crystal  space group  case  method  remark  result
SrIrBN  P4/nmm  -  mBEEF  -  density of states within about 0.4 eV of the Fermi energy 0.411 states/eV per atom
TiNb₂WCo₂  I4mm  -  WC  -  density of states within about 0.4 eV of the Fermi energy 1.110 states/eV per atom
Hf₈Ni₄As₃P  Cm  -  HSE06  -  density of states within about 0.4 eV of the Fermi energy 0.424 states/eV per atom; ΔH_mix relative to Hf₂NiP (P21/m) and Hf₂NiAs (P21/m) 1.939 meV/atom
TiNbO4  Cm  neutral Nb vacancy (site 2 of 3), 36-atom cell  HSE06  doubtful: the run may have ended in a false, metastable or unconverged electronic or spin state  density of states within about 0.4 eV of the Fermi energy 0.249 states/eV per atom
TiVSn₂Se₈  P1  -  rVV10  -  density of states within about 0.4 eV of the Fermi energy 0.535 states/eV per atom; spin polarization P close to the Fermi level 22.23 %; maximum local spin moment 0.826 Bohr magnetons
Ca₂ZrPt₃Ge₄  P4̄m2  -  OFR2  -  density of states within about 0.4 eV of the Fermi energy 0.445 states/eV per atom
BaPdP  P213  neutral Ba vacancy, 24-atom cell  HSE06  -  density of states within about 0.4 eV of the Fermi energy 0.361 states/eV per atom
NbMo₅Ir₂  P4̄m2  -  GGA-PBEsol  -  density of states within about 0.4 eV of the Fermi energy 1.063 states/eV per atom
Ag₅In₄  P1̄  -  GGA-PBEsol  -  density of states within about 0.4 eV of the Fermi energy 0.326 states/eV per atom
Pt6Pd2Cu  P-6m2  -  r2SCAN+rVV10  -  density of states within about 0.4 eV of the Fermi energy 1.210 states/eV per atom
TiMoAl₆  P4/mmm  -  GGA-PBEsol  -  density of states within about 0.4 eV of the Fermi energy 0.391 states/eV per atom
La2Zn3Ge  Pmm2  -  GGA-PBEsol  -  density of states within about 0.4 eV of the Fermi energy 0.835 states/eV per atom
tin carbide  R3̄m  Sb_{Sn}, site fraction 1/14  TPSS  -  density of states within about 0.4 eV of the Fermi energy 0.214 states/eV per atom
YRuGa3  Pm-3m  Zn substituting for Ga (10-fold site), 1 in 18  GGA-PBEsol  -  density of states within about 0.4 eV of the Fermi energy 0.433 states/eV per atom
Fe₂MnSnN  P4/mmm  Co_{Fe}, site fraction 1/12  GGA-PBEsol  doubtful  density of states within about 0.4 eV of the Fermi energy 0.933 states/eV per atom; spin polarization P close to the Fermi level -27.05 %; total magnetic moment per cell 9.596 Bohr magnetons; maximum local spin moment 1.574 Bohr magnetons
V₃P  Pm3̄n  -  r2SCAN-L  doubtful: the average over energy may be far from the value at the Fermi level itself, and can even change the other way  density of states within about 0.4 eV of the Fermi energy 0.790 states/eV per atom